{"compound": "C₃H₅N₃O₄", "space_group": "Cc, No. 9", "system": "at 6 GPa", "method": "r2SCAN+D3(BJ)", "calculated lowest direct bandgap [eV]": 3.671}
{"compound": "Mn₆Te₅S", "space_group": "R3, No. 146", "system": "+0.8% uniaxial strain along [11-20]", "method": "DFT (LDA)", "remark": "doubtful: the gap is so narrow that the bands may be crossed or inverted", "calculated lowest direct bandgap [eV]": 0.386}
{"compound": "C₁₈H₁₂N₄", "space_group": "P1̄, No. 2", "system": "+3% biaxial strain in the (001) plane", "method": "r2SCAN+D3(BJ)", "calculated lowest direct bandgap [eV]": 1.755}
{"compound": "Cs₂SiS₃", "space_group": "C2/m, No. 12", "method": "DFT-HSE06", "calculated lowest direct bandgap [eV]": 4.102}
{"compound": "Cd₂Mg₄S₅Se", "space_group": "P3m1, No. 156", "system": "+1.5% shear strain between [11-20] and [0001]", "method": "DFT-HSE06", "calculated lowest direct bandgap [eV]": 2.283, "hole conductivity effective mass (directional harmonic mean) [m_0]": 0.499, "E_strained − E_unstrained [meV per atom]": 0.295, "shearing stress [GPa]": 0.257}
{"compound": "Ba₂Al₃GaSe₈", "space_group": "Pm, No. 6", "method": "DFT-HSE06", "calculated lowest direct bandgap [eV]": 3.762}
{"compound": "Mg₃Zn₃Se₂Te₄", "space_group": "P3m1, No. 156", "method": "DFT-HSE06", "calculated lowest direct bandgap [eV]": 2.273}
{"compound": "yttrium sulfide (Y₂S₃)", "space_group": "Fddd, No. 70", "experiment": "Y2S3 (monoclinic, P21/m): band gap 2.58 eV", "method": "r2SCAN-L", "calculated lowest direct bandgap [eV]": 2.108}
{"compound": "C₂₀H₂₄N₄O₁₀", "space_group": "P1̄, No. 2", "method": "CAM-B3LYP", "calculated lowest direct bandgap [eV]": 5.913}
{"compound": "Au₄B₄TeSSe₆", "space_group": "P1, No. 1", "method": "DFT-HSE06", "calculated lowest direct bandgap [eV]": 1.774}
{"compound": "C2HgN2S2", "space_group": "C2/m", "method": "TASK", "calculated lowest direct bandgap [eV]": 3.378}
{"compound": "cadmium sulfide (CdS)", "space_group": "P3m1, No. 156", "experiment": "CdS (P63mc): band gap 2.4 eV (bulk)", "method": "GW (G0W0 from r2SCAN)", "calculated lowest direct bandgap [eV]": 2.153}
{"compound": "RbLiSe", "space_group": "P4/nmm, No. 129", "system": "+2.4% uniaxial strain along [100], other dimensions held", "method": "DFT (LDA)", "calculated lowest direct bandgap [eV]": 2.187}
{"compound": "C₈H₁₈N₂Te₄", "space_group": "C2/m, No. 12", "method": "HSE06+D3(BJ)", "calculated lowest direct bandgap [eV]": 1.737, "hole conductivity effective mass (directional harmonic mean) [m_0]": 1.002}
{"compound": "magnesium chloride (MgCl₂)", "system": "two-dimensional structure, +1% biaxial strain in its plane", "method": "HSE12s", "calculated lowest direct bandgap [eV]": 7.620, "E_strained − E_unstrained [meV per atom]": 1.206, "average in-plane stress σ2D (+ tensile, − compressive) [N/m]": 0.518}
{"compound": "InGaAl₈As₄P₆", "space_group": "Pm, No. 6", "system": "+1.5% biaxial strain in the (001) plane", "method": "GLLB-SC", "calculated lowest direct bandgap [eV]": 2.569}
{"compound": "Pb₂SeTe", "system": "two-dimensional structure, on the lattice of Sn2SeTe", "method": "DFT-PBEsol", "calculated lowest direct bandgap [eV]": 0.793}
{"compound": "C₁₇H₁₀N₅O₈Se₄", "space_group": "P1̄, No. 2", "system": "on the lattice of C17H10N5O8S4", "method": "HSE06+D3(BJ)", "calculated lowest direct bandgap [eV]": 1.121, "hole conductivity effective mass (directional harmonic mean) [m_0]": 1.832}
{"compound": "Cd₂Hg₄S₃Se₃", "space_group": "P3m1, No. 156", "system": "+1.2% biaxial strain in the (0001) plane", "method": "DFT-HSE06", "calculated lowest direct bandgap [eV]": 0.376}
{"compound": "C₂₀Br₁₄N₄", "space_group": "P1̄, No. 2", "system": "at 3 GPa", "method": "DD-RSH-CAM", "calculated lowest direct bandgap [eV]": 2.707}
{"compound": "SnPb₂TeO₄Br₂", "space_group": "Amm2, No. 38", "method": "DFT (LDA)", "calculated lowest direct bandgap [eV]": 1.583}
{"compound": "PbZn₄S₃Se₂", "space_group": "Imm2, No. 44", "method": "r2SCAN+SOC", "calculated lowest direct bandgap [eV]": 1.704}
{"compound": "Ge₂Sb₂Se₅", "space_group": "Cm, No. 8", "system": "+1.5% uniaxial strain along [100]", "method": "GW (G0W0 from HSE06)", "calculated lowest direct bandgap [eV]": 0.335}
{"compound": "Hg2Cd4S2Te3Se", "space_group": "Cm", "system": "on the lattice of Hg2Zn4S2Te3Se", "method": "DFT-HSE06", "remark": "doubtful: a control may not isolate what it is meant to, or may not be quite as described", "calculated lowest direct bandgap [eV]": 0.465}